First-principles data

1. Ni$_3$Sn$_2$Sb$_2$ (space group Cm, No. 8), (010) facet, 4.0 Å film: r2SCAN+rVV10 density of states within about 0.2 eV of the Fermi level 0.541 states/eV per atom
2. SrRuAgP (space group P4/nmm, No. 129), (100) facet, 7.9 Å film: mBEEF density of states within about 0.2 eV of the Fermi level 0.591 states/eV per atom
3. LaCoBC (space group P4/nmm, No. 129), (100) facet, 9.3 Å film: HISS (remark: doubtful: the cells may be in different spin or electronic states, so their differences needn't come from the stated change) density of states within about 0.2 eV of the Fermi level 0.140 states/eV per atom, spin polarisation near the Fermi level 21.90 %, largest spin moment on one atom 1.681 μB
4. CsRu$_2$As$_2$ (space group I4/mmm, No. 139), (101) facet, 15.5 Å film: DFT (PBEsol) density of states within about 0.2 eV of the Fermi level 0.721 states/eV per atom
5. BaSr$_2$In$_3$, (101)-oriented film, about 8 Å thick ({310} on the underlying cubic axes), with Al for the outermost In: HSE12s density of states within about 0.2 eV of the Fermi level 0.534 states/eV per atom
6. SrAg2Al2 (space group I4/mmm), (100) surface, 4.3 Å film: r2SCAN+SOC (remark: doubtful) density of states within about 0.2 eV of the Fermi level 0.682 states/eV per atom
7. HfTa$_2$TiSe$_8$ (space group Cm, No. 8), 2D sheet, 1 layer: DFT (LDA) density of states within about 0.2 eV of the Fermi level 0.497 states/eV per atom
8. PtZnIn, (110)-oriented film, about 11 Å thick, with Ga for the outermost In: DFT (LDA) (remark: doubtful) density of states within about 0.2 eV of the Fermi level 0.449 states/eV per atom
9. Rb$_3$O$_4$F (space group I4/mmm, No. 139), (100) facet, 10.1 Å film: HSEsol density of states within about 0.2 eV of the Fermi level 0.462 states/eV per atom
10. V5S4 (space group I4/m), (101) surface, 8.8 Å film: HISS density of states within about 0.2 eV of the Fermi level 0.287 states/eV per atom
11. BaCa$_2$Mg (space group P4mm, No. 99), (110) facet, 5.8 Å film: r2SCAN+SOC (remark: doubtful) density of states within about 0.2 eV of the Fermi level 1.121 states/eV per atom
12. HfTiCu (space group P4/nmm), (110) surface, 10.8 Å film: DFT (LDA) density of states within about 0.2 eV of the Fermi level 1.130 states/eV per atom
13. CaY$_2$O$_2$ (space group I4/mmm, No. 139), (101) facet, 11.3 Å film: DFT (r2SCAN) (remark: doubtful) density of states within about 0.2 eV of the Fermi level 0.679 states/eV per atom
14. ScPdAuZn (space group F-43m), (110) surface, 11.3 Å film: DFT (r2SCAN) (remark: doubtful: the k-mesh, or the interpolation on it, may be too coarse) density of states within about 0.2 eV of the Fermi level 0.564 states/eV per atom
15. WMo$_9$ (space group P4/mmm, No. 123), (110) facet, 8.9 Å film: HSE12 (remark: doubtful) density of states within about 0.2 eV of the Fermi level 0.584 states/eV per atom
16. TiNi$_3$Zn$_2$ (space group P$\bar{3}$m1, No. 164), (10$\bar{1}$0) facet, 10.6 Å film: DFT (r2SCAN) density of states within about 0.2 eV of the Fermi level 0.669 states/eV per atom
17. Nb$_3$Mo$_2$Ru, (010)-oriented film, about 14 Å thick ({110} on the underlying cubic axes), with Pt for the outermost Ru: DFT (LDA) (remark: doubtful) density of states within about 0.2 eV of the Fermi level 0.756 states/eV per atom
18. TaNb2W3 (space group P4/mmm), (110) surface, 9.1 Å film: DFT (r2SCAN) density of states within about 0.2 eV of the Fermi level 0.763 states/eV per atom
19. HfTa2N (space group P4/nmm), (100) surface, 6.5 Å film: DFT (PBEsol) density of states within about 0.2 eV of the Fermi level 0.869 states/eV per atom
20. Ba2Ag6In (space group P-3m1), (10-11) surface, 8.2 Å film: DFT (PBEsol) density of states within about 0.2 eV of the Fermi level 0.590 states/eV per atom
21. CaAuGa (space group C2/m, No. 12), (110) facet, 7.8 Å film: SCAN+rVV10 density of states within about 0.2 eV of the Fermi level 0.640 states/eV per atom
22. BaSr, (001) film, about 10 Å thick: BEEF-vdW density of states within about 0.2 eV of the Fermi level 1.431 states/eV per atom
23. La$_3$Rh$_2$In$_3$ (space group C2/m, No. 12), (010) facet, 4.8 Å film: hybrid DFT (HSE06) density of states within about 0.2 eV of the Fermi level 0.723 states/eV per atom
24. YAgAl4Ge2 (space group R-3m): DFT (PBEsol) density of states within about 0.2 eV of the Fermi level 0.208 states/eV per atom, shear modulus (Hill average) 45.43 GPa, Young's modulus (Hill average) 115.5 GPa, elastic constant C11 150.1 GPa, elastic constant C12 60.81 GPa, elastic constant C13 47.52 GPa